Compound	Symmetry	System	Method	Remark	Result
Ti₄GeC₃ MAX phase	-	-	r²SCAN	-	Ti–C nearest-neighbor distance 2.08 Å; Ti–Ge nearest-neighbor distance 2.74 Å
KAuI₄O₁₂	No. 5	Au monovacancy	r2SCAN with HSE06 band edges	further charges may be stable	transition level ε(+3/+1) measured from the VBM 0.89 eV; transition level ε(+3/+1) measured down from the CBM 2.85 eV; transition level ε(+1/-1) measured from the VBM 1.98 eV; transition level ε(+1/-1) measured down from the CBM 1.75 eV; transition level ε(-1/-3) measured from the VBM 2.45 eV; transition level ε(-1/-3) measured down from the CBM 1.29 eV
ZnIr₂B₂(103)	No. 139	B-terminated, with Ir beneath	r²SCAN	-	average surface stress (fxx + fyy)/2 (positive in tension) 0.4 N/m
FeTi₂P₃O₁₂(101̄1)	No. 167	O-terminated, with O and O beneath	r²SCAN	-	work function 6.93 eV